| compound | space group | case | functional | remark | result |
|---|---|---|---|---|---|
| orthorhombic CsGaH₄ | Pnma | substitutional Sn impurity at the Ga site (Sn_{Ga}), 25% Sn doping | DFT (r2SCAN) | - | mean distance from the doped site to its 4 nearest neighbours 2.146 Å; change in volume per atom 3.508 % |
| Cs4In2S5 | P-1 | Tl substituting for Cs (4-fold site), 1 in 16 | hybrid DFT (HSE06) | doubtful: the result may have an error that comes from the set-up or the analysis | mean distance from the doped site to its 4 nearest neighbours 3.291 Å |
| monoclinic scandium orthotantalate | P2₁ | substitutional N impurity at the O site (N_{O}) (site 4 of 4), 12.5% N doping | DFT (r2SCAN) | doubtful: the result may have an error that comes from the set-up or the analysis | mean distance from the doped site to its 4 nearest neighbours 2.210 Å |
| wurtzite InAs | P63mc | Pb substituting for In, 1 in 24 | DFT (r2SCAN) | doubtful: the k-mesh, or the interpolation on it, may be too coarse | mean distance from the doped site to its 4 nearest neighbours 2.778 Å |
| Li2O | Pnma | Ir substituting for Li (4-fold site), 1 in 32 | hybrid DFT (HSE06) | doubtful: the result may have an error that comes from the set-up or the analysis | mean distance from the doped site to its 4 nearest neighbours 2.130 Å |
| alpha-cristobalite silicon(IV) oxide | P4₁2₁2 | substitutional Au impurity at the Si site (Au_{Si}), 25% Au doping | DFT (r2SCAN) | - | mean distance from the doped site to its 4 nearest neighbours 1.948 Å; change in volume per atom -4.747 % |
| scheelite hafnium germanate | - | substitutional As impurity at the Ge site (As_{Ge}), 25% As doping | hybrid DFT (HSE06) | doubtful: two programs disagree under PBEsol | mean distance from the doped site to its 4 nearest neighbours 1.827 Å |
| MgCd3Te4 | P-43m | Ga substituting for Cd, 1 in 12 | DFT (r2SCAN) | doubtful: the k-mesh, or the interpolation on it, may be too coarse | mean distance from the doped site to its 4 nearest neighbours 2.796 Å |
| rhombohedral As₂BaO₁₁Ta₂ | R3̄m | substitutional Ge impurity at the As site (Ge_{As}), 12.5% Ge doping | DFT (r2SCAN) | doubtful: the cell's symmetry or starting geometry may have kept it from a lower structure | mean distance from the doped site to its 4 nearest neighbours 1.742 Å |
| wurtzite-stannite copper zinc silicon selenide | - | substitutional In impurity at the Cu site (In_{Cu}), 1 in every 8 substituted | DFT (r2SCAN) | doubtful: a label or description may not fit the structure that was computed | mean distance from the doped site to its 4 nearest neighbours 2.776 Å |
| Bi2WO6 | Aea2 | Ti substituting for W, 1 in 4 | hybrid DFT (HSE06) | - | mean distance from the doped site to its 4 nearest neighbours 1.899 Å; change in volume per atom -0.497 % |
| LiNbO3-type ZnSnO3 | R3c | Ge substituting for O, 1 in 24 | hybrid DFT (HSE06) | doubtful: the cells may differ in a second way, such as a distortion that only some of them made, so their differences needn't come from the stated change | mean distance from the doped site to its 4 nearest neighbours 2.310 Å |
| tetragonal Cu₂LaO₂Te₂Y | P4mm | substitutional Br impurity at the Te site (Br_{Te}) (site 1 of 2), 1 in every 8 substituted | DFT (r2SCAN) | - | mean distance from the doped site to its 4 nearest neighbours 3.323 Å; change in volume per atom 3.048 % |
| chalcopyrite cadmium tin diarsenide | - | substitutional In impurity at the Cd site (In_{Cd}), 1 in every 8 substituted | DFT (PBEsol) | - | mean distance from the doped site to its 4 nearest neighbours 2.669 Å; change in volume per atom 0.810 % |
| tetragonal BaLaO | P4/nmm | substitutional Se impurity at the O site (Se_{O}), 1 in every 8 substituted | DFT (r2SCAN) | doubtful: the cells may differ in a second way, such as a distortion that only some of them made, so their differences needn't come from the stated change | mean distance from the doped site to its 4 nearest neighbours 3.229 Å |
| NbO | Pm-3m | P substituting for O, 16.7% P | DFT (r2SCAN) | - | mean distance from the doped site to its 4 nearest neighbours 2.338 Å; change in volume per atom 9.027 % |
| BaGa2O4 | Ama2 | Zn substituting for Ga, 1 in 12 | DFT (PBEsol) | - | mean distance from the doped site to its 4 nearest neighbours 1.912 Å; change in volume per atom -0.083 % |
| Cd5ZnSe5Te | Pmm2 | In substituting for Cd (site 5 of 5), 1 in 10 | DFT (r2SCAN) | doubtful: the k-mesh, or the interpolation on it, may be too coarse | mean distance from the doped site to its 4 nearest neighbours 2.740 Å |
| CuRh2O4 | Fd-3m | N substituting for O, 1 in 16 | DFT (r2SCAN) | - | mean distance from the doped site to its 4 nearest neighbours 1.939 Å |
| tetragonal AuH₃K | I4/mmm | substitutional Zn impurity at the Au site (Zn_{Au}) (4-fold site), 1 in every 8 substituted | DFT (PBEsol) | doubtful: a label or description may not fit the structure that was computed | mean distance from the doped site to its 4 nearest neighbours 1.881 Å |
| cinnabar cadmium(II) telluride | - | substitutional W impurity at the Cd site (W_{Cd}), 1 in every 12 substituted | DFT (PBEsol) | - | mean distance from the doped site to its 4 nearest neighbours 2.777 Å; change in volume per atom -5.885 % |
| monoclinic Ge₃NiPd₃Pt₂ | Pm | substitutional Si impurity at the Pt site (Si_{Pt}) (4-fold site), 1 in every 8 substituted | DFT (r2SCAN) | doubtful: the result may have an error that comes from the set-up or the analysis | mean distance from the doped site to its 4 nearest neighbours 2.478 Å |
| tetragonal bismuth oxyselenide | I4/mmm | substitutional Ru impurity at the Bi site (Ru_{Bi}), 1 in every 18 substituted | DFT (r2SCAN) | doubtful: the run may have ended in a false, metastable or unconverged electronic or spin state | mean distance from the doped site to its 4 nearest neighbours 2.612 Å |
| orthorhombic zinc metasilicate | Ibam | substitutional Cu impurity at the Zn site (Cu_{Zn}), 1 in every 8 substituted | DFT (r2SCAN) | - | mean distance from the doped site to its 4 nearest neighbours 1.940 Å; change in volume per atom -12.37 % |